DFT results

[optB88-vdW//rev-vdW-DF2] the reaction Ru(acac)3(g) + 12 O2(g) → Ru(s) + 15 CO2(g) + 21/2 H2(g), acac: acetylacetonate (remark: this method missed its lab check, putting depositions too far uphill): E_elec(products) − E_elec(reactants) = -45.58 eV, Gibbs free energy of reaction at 200 °C and 1 bar partial pressure of each gas = -54.50 eV, Gibbs free energy of reaction at 300 °C and 1 bar partial pressure of each gas = -55.98 eV, Gibbs free energy of reaction at 400 °C and 1 bar partial pressure of each gas = -57.50 eV
[optB88-vdW//rev-vdW-DF2] surface-bound Si(CH3)(N(C(CH3)(NCH3))(CH3)) on a (111)-oriented iridium substrate (remark: the same calculation in rev-vdW-DF2 missed its lab check): formation energy relative to CH4(g), NH3(g), SiH4(g) and H2(g) = 0.95 eV
[a collision-limit estimate on CCSD(T)//PBE0-D3(BJ) with Lindemann falloff] gas-phase reaction SiClF3 → SiF3 + Cl (remark: not checked against measurements): log k upper limit (base 10, k in s⁻¹) at 300 °C and 100 Pa N2 = -28.0
[r²SCAN+rVV10] clean Mo(110), reaction [C4H9S]* + SiH3(NiPr2) → NiPr2* + [C4H9S]SiH3 (SiH3(NiPr2) = (diisopropylamino)silane) at a full inhibitor layer of butanethiol (bound by BuSH → C4H9S* + ½ H2; 5.9 per nm²), 1.54 nm² surface unit cell (remark: not checked against measurements; from a constrained structure, not a true saddle): transition-state energy referenced to the reactants at infinite separation = 7.01 eV, Ea from the adsorbed state = 7.42 eV
[ωB97M-V//ωB97X-D3(BJ)] dissociative electron ionisation of isolated SiF3(OSiH3) (products: SiF3, rearranged SiH3O⁺, 2 e⁻) (remark: not checked against measurements): thermochemical reaction threshold ΔE(0 K) = 12.32 eV
[transition-state theory on HSE06-D3(BJ)//r²SCAN+rVV10] (101) surface of α-cristobalite SiO2 with 4.9 Si–H bonds per nm², MoCl5 adsorbed, cell footprint 1.63 nm², gas pressure set to 10 Pa (remark: not checked against measurements): common logarithm of the fraction of sites occupied by the intact molecule at equilibrium at 250 °C, disregarding reactions = -7.5
[TASK] near-interface Si dangling bond (three Si–C back bonds) in SiO2/4H-SiC(11-20) after F addition, depth 0.8 Å in 4H-SiC, interface 1 (remark: one site in one model; a lower structure may be missing; the same calculation in HSE06 missed its lab check): ε(+1/0) − E_VBM, 4H-SiC = 0.09 eV
[r²SCAN+rVV10] SiH2(NEt2)2 adsorbed on a free sheet of graphene, molecular adsorbate, areal density 0.77 nm⁻² (remark: not checked against measurements): E_slab+ads − E_slab − E_ads,free = -0.65 eV
[HSE06 + one-dimensional multiphonon theory] β-trisilicon tetranitride, Cr_Si, net magnetization 3 μB (q = -1), 4 μB (q = -2) (remark: such values missed their lab check badly, and real capture can be far faster): electron trapping cross-section at room temperature, direct multiphonon mechanism, trap charge -1 before capture = 8.2e-21 cm², electron trapping cross-section at 150 K, direct multiphonon mechanism, trap charge -1 before capture = 9.2e-22 cm², electron trapping cross-section at 450 K, direct multiphonon mechanism, trap charge -1 before capture = 3e-20 cm², electron trapping coefficient at room temperature via direct multiphonon emission, trap charge state -1 prior to capture = 1.1e-13 cm³/s, Eσ for electron capture near 300 K, initial charge state q = -1 = 0.08 eV
[PBEsol (partly with r²SCAN force constants) + T-matrix and Boltzmann transport] wurtzite gallium mononitride, Er_Ga, uncharged defects at 1E20/cm3, 300 K, relaxation-time approx. (remark: the same calculation in r2SCAN missed its lab check; from a small supercell, whose images affect the defect strongly): frequency up to which the spectral thermal conductivity integrates to 50% of κ_lat = 3.4 THz, phonon mean free path at 50% cumulative thermal conductivity = 140 nm
[HSE06 on r²SCAN geometries] a-GaZnO (Ga:Zn = 1:5), Zn atom (neighbours O at 1.95, 1.96 and 1.99 Å; nearest metal Zn at 2.86 Å; 1.92 Å from the defect) at an O vacancy (charge +1; the missing O was bonded to 1 Ga and 3 Zn; nearest metals Ga at 1.7 Å, Zn at 1.9 Å, Zn at 2.2 Å, Zn at 2.7 Å and Zn at 3.3 Å) (remark: a learned potential made the glass; the structure isn't a minimum in HSE06; this form is never the stable one in HSE06): l = 0 component of the spin population in the atom's PAW augmentation sphere = 0.041 electrons, p component of the local spin magnetization in the PAW sphere = 0.047 electrons, local d spin magnetization in the PAW sphere = 0.007 electrons
[HSE06 on r²SCAN geometries] a-InGaZnO4 at a low density of 5.24 g/cm³, Zn atom (neighbours O at 1.87, 1.88 and 1.94 Å; nearest metal Ga at 2.68 Å; 2.35 Å from the defect) at an O vacancy (charge +1; the missing O was bonded to 1 In, 1 Ga and 1 Zn; nearest metals Ga at 1.6 Å, Zn at 2.4 Å, In at 3.3 Å, Zn at 3.3 Å and Zn at 3.4 Å) (remark: not checked against measurements; a learned potential made the glass; the isotropic part lacks core polarization; this form is never the stable one in HSE06): contact hyperfine coupling to the Zn-67 nucleus = 9.3 MHz, ⁶⁷Zn hyperfine tensor eigenvalue closest to zero = 5.3 MHz, ⁶⁷Zn hyperfine principal value (intermediate in magnitude) = 6.2 MHz, ⁶⁷Zn hyperfine tensor eigenvalue of greatest magnitude = 16.3 MHz
[LC-ωPBE-D3(BJ)/SMD//B3LYP-D4] the aqueous oxidation of the Si-C bond of Si(OSiH3)3-CH3 (a cluster model of a low-k organosilicate) by H2O2, 3 further explicit waters, etchant at 1 mol/L, multistep oxidation (remark: this method missed its lab check; the change with temperature is unreliable): log10 of the Eyring rate constant per bond (s⁻¹) at 80 °C and 1 M etchant = -19.0
[HSE06-D3(BJ)//r²SCAN+rVV10 with a CCSD(T) cluster correction] H-Si(111) surface with each top Si atom singly terminated, etch step (*Si)GeCl3 → *SiCl + GeCl2(g) (GeCl2 leaving), 1.15 nm² supercell (remark: r2SCAN+rVV10 missed its lab check on desorption): net energy change of the reaction ending in isolated products = 0.83 eV, E_des of the gaseous product = 0.39 eV
[HSE] α-aluminum(III) oxide [No. 167], (H_i–v_O) defect complex, charge 0, spin 1/2, about C1 symmetry, nucleus: Al with 1 H at 1.81 Å and 5 O at 1.85 to 2.04 Å, 3.6 Å from the atom with the most spin (remark: this charge is never the stable one; the isotropic part lacks core polarization): ²⁷Al principal hyperfine constant Aii (smallest in magnitude) = 41.5 MHz, principal ²⁷Al hyperfine coupling of second-largest magnitude = 41.6 MHz, aluminum-27 A-tensor principal value with the largest magnitude = 51.6 MHz
[PBEsol on r²SCAN geometries] cadmium monosulfide [No. 186], intrinsic I2 fault on the (0001) plane, ε∥ = +2% (biaxial, in-plane, tension positive): electron potential-energy step across the fault, towards the cation face = -0.113 eV